Q: What does DFT-r2SCAN give for monoclinic Nb1 O4 Pd1 [P21/c]?
A: The density is 6.19 g/cm³, the energy above competing phases is 91 meV/atom and the cohesive energy is 5.46 eV/atom.

Task: estimate the DFT-r2SCAN result for rhombohedral Co1 Ga2 Mn1 [R-3m].
Answer: density 7.55 g/cm³, cohesive energy 3.45 eV/atom and states at Fermi level 0.37 per eV per atom

Q: What does r2SCAN+rVV10 give for trigonal Sc2TeO6 (scandium tellurate) [P-31c] (treated as non-magnetic)?
A: The density is 4.95 g/cm³ and the cohesive energy is 5.80 eV/atom.

Q: What does DFT-r2SCAN give for Hf4PtSi5 [C2/m]?
A: The density is 10.73 g/cm³, the energy above competing phases is 55 meV/atom, the cohesive energy is 6.26 eV/atom and the states at Fermi level is 0.27 per eV per atom.

Q: What does DFT-PBEsol give for Ni4Pd13Sn3 [P4/mmm]?
A: The density is 11.34 g/cm³, the energy above competing phases is 42 meV/atom and the states at Fermi level is 0.81 per eV per atom.

Q: What does r2SCAN+U+rVV10 give for triclinic Cr1 F8 Ti1 [P-1]?
A: The density is 3.46 g/cm³ and the energy above competing phases is 53 meV/atom.

Task: estimate the DFT-r2SCAN result for KMn4GaSe2 [P4/mmm].
Answer: density 4.62 g/cm³, energy above competing phases 84 meV/atom and cohesive energy 3.37 eV/atom

Task: estimate the r2SCAN+U result for triclinic Mn1 O6 S1 Sr1 [P-1].
Answer: density 4.32 g/cm³ and energy above competing phases 75 meV/atom

Q: What does DFT-r2SCAN give for monoclinic Ga5 Ge3 [C2/m] (treated as non-magnetic)?
A: The density is 5.56 g/cm³, the cohesive energy is 3.19 eV/atom and the states at Fermi level is 0.199 per eV per atom.

Task: estimate the DFT-r2SCAN result for monoclinic Li6 O4 [C2/m].
Answer: density 2.11 g/cm³ and cohesive energy 3.85 eV/atom

Task: estimate the DFT-r2SCAN result for orthorhombic Ni1 O3 Pd1 [Cmmm].
Answer: density 6.98 g/cm³, cohesive energy 4.22 eV/atom and states at Fermi level 0.23 per eV per atom

Task: estimate the DFT-r2SCAN result for Mn4Ni3Cu8Au [P4/mmm].
Answer: density 9.27 g/cm³, energy above competing phases 76 meV/atom, cohesive energy 3.92 eV/atom and states at Fermi level 0.40 per eV per atom